Calculated properties

Task: estimate the PBEsol on r2SCAN+rVV10 geometries result for a freestanding ZrO2 membrane with (101) faces and 8 cation layers, derived from the polar oIII polymorph (Pca2_1) (polar axis c, at -1.5% biaxial strain, with 1 × (OH⁻ added on the positive face and H⁺ added on the negative face) per 36 Å² cell) (remark: not checked against measurements; the bare film is only metastable).
Answer: E_ads per charge pair put on the faces of the bare film by taking up H2O (negative if favourable) -3.278 eV